the reaction cyclo[C(C(C)(CH3))CCC(CH2)CHCH]* + O* → cyclo[C(C(C)(CH3))CCC(CH)CHCH]* + OH* on Ru(0001) by harmonic transition-state theory on rev-vdW-DF2 (remark: this method missed its lab check on barriers) → log10 of the forward rate coefficient in s⁻¹ per surface site at 200 °C, for unit coverages of the reactants -2.8, log10 of the forward rate coefficient in s⁻¹ per surface site at 300 °C, for unit coverages of the reactants 0.0, log10 of the forward rate coefficient in s⁻¹ per surface site at 400 °C, for unit coverages of the reactants 2.0, log10(k_rev/s⁻¹) at 300 °C, per site at unit coverages 8.9
reaction CHCHCHCCHCHC* + O* → CCHCHCCHCHC* + OH* on the Rh(211) surface by harmonic transition-state theory on rev-vdW-DF2 (remark: this method missed its lab check on barriers) → log10 of the forward rate coefficient in s⁻¹ per surface site at 200 °C, for unit coverages of the reactants -1.4, log10 of the forward rate coefficient in s⁻¹ per surface site at 300 °C, for unit coverages of the reactants 1.0, log10 of the forward rate coefficient in s⁻¹ per surface site at 400 °C, for unit coverages of the reactants 2.8, log10(k_rev/s⁻¹) at 300 °C, per site at unit coverages -4.7
H-transfer step from adsorbed BHCl₂ to the Mo(111) surface, BHCl₂* → BCl₂* + H* by harmonic transition-state theory on r2SCAN+rVV10//rev-vdW-DF2 (remark: the same calculation in rev-vdW-DF2 missed its lab check on barriers; further bonds break past the saddle) → decadic logarithm of the forward rate coefficient in s⁻¹ at 200 °C 6.3, decadic logarithm of the forward rate coefficient in s⁻¹ at 300 °C 7.4, decadic logarithm of the forward rate coefficient in s⁻¹ at 400 °C 8.2, log10(k_rev/s⁻¹) at 300 °C, per site at unit coverages 9.6, log₁₀ of the surface reaction probability per collision from the gas phase at 300 °C 0.0
the reaction CHCHCHC* → CHCHC* + CH* on Ir(111) by harmonic transition-state theory on RPBE//rev-vdW-DF2 → decadic logarithm of the forward rate coefficient in s⁻¹ at 200 °C 3.9, decadic logarithm of the forward rate coefficient in s⁻¹ at 300 °C 5.6, decadic logarithm of the forward rate coefficient in s⁻¹ at 400 °C 6.7, log10(k_rev/s⁻¹) at 300 °C, per site at unit coverages 3.2